We ran r²SCAN+D3(BJ)+SOC on Hg2ZnSeTe2 (Imm2, No. 44) (uniaxial strain ε = -3.6% along [100]) and found that its strain-induced change in total energy is 6.131 meV per atom and its σ (uniaxial, tension positive) is -1.818 GPa.
When chalcopyrite CuInSe2 (I-42d, No. 122) is calculated with LDA, the heat of formation is -0.4 eV atom⁻¹. Experiment gives it a formation enthalpy of -200 kJ/mol.
We ran PBEsol on ZnSnSb2 (I-42d) (+1.5% biaxial strain in the (110) plane) and found that its volume per atom is 32 A^3/atom.
When SrBe2PAs (I4mm, No. 107) is calculated with PBEsol, the min. optical phonon freq. at Γ (imag. as negative) is 96.86 cm^-1.
We ran optB88-vdW on filled β-cristobalite-type CsTaN2 (remark: without LO-TO splitting) and found that its highest Γ-point phonon frequency is 1110 cm^-1.
We ran PET-OMAD-S (machine-learned potential) on Nb6RhPt (Pm-3) and found that its compression modulus is 190 GPa.
When SnZrCl6 (R-3, No. 148) (uniaxial strain ε = -0.8% along [0001]) is calculated with PBEsol (remark: without LO-TO splitting), the highest Γ-point phonon frequency is 321 cm^-1.
When BaCa2SrNb2O9 (P-3m1) is calculated with HSE06, the highest Gamma-point phonon wavenumber of the calculated cell is 895.4 cm^-1.
When Au5AgSi (P4/mmm) is calculated with r²SCAN, the ρ_ph(300 K) in the ab plane is 9.385 micro-ohm cm, the phonon contribution to the c-axis resistivity at room temperature is 9.283 micro-ohm cm, the dimensionless electron–phonon coupling λ_el-ph is 0.417 and the electronic mean free path ℓ at room temperature is 12.02 nm.
When MgCd3S2Se2 (R3m, No. 160) is calculated with HSE06, the heat of formation is -0.9 eV atom⁻¹.
We ran r²SCAN on TaNbMn (Imma, No. 74) (cell parameters taken from TaVMn) and found that its density of states within about 0.2 eV of the Fermi energy is 0.911 states/eV per atom.
When Hf4ZnAlO2 (P-6m2) is calculated with LDA (VWN), the density of states within about 0.2 eV of the Fermi energy is 0.750 states/eV per atom.